Calculated properties

[r2SCAN+rVV10] isolated Sn atom on suspended pristine graphene, at its landing site: q_Bader(Sn) = 0.09 e, local magnetic moment on the Sn atom from Hirshfeld partitioning = 1.65 μB, net magnetic moment (spin) = 2 μB, shortest Sn–C distance d_min = 2.79 Å
[r2SCAN] rutile tin dioxide (#136), Va_{O}-Va_{Sn}, charge -2, atom: Sn with 5 O at 1.93 to 2.10 Å, 2.3 Å from the defect: net Bader charge on Sn in the ground state = 2.45 e, Δq_Bader(Sn) relative to the pristine bulk = -0.13 e